Simulation summary

Sr4Cu2O7 (space group P21/c, #14)
functional: AMSET without the carriers' screening of phonons (r2SCAN's bands fitted to HSE06's, with spin-orbit coupling)
μh (AMSET, 300 K): 9 cm² V⁻¹ s⁻¹
AMSET-calculated p-type power factor maximized over carrier concentration at room temperature: 2.7 μW/(cm K²)
thermoelectric power from AMSET for 10¹⁹ holes/cm³ at room temperature: 366 uV/K
peak p-type ZT at room temperature with an assumed lattice thermal conductivity: 0.08
hole mobility μh at room temperature along the second-highest-mobility axis (AMSET): 9 cm² V⁻¹ s⁻¹
polar optical phonon scattering rate of holes in the pure crystal at room temperature: 107.1 per ps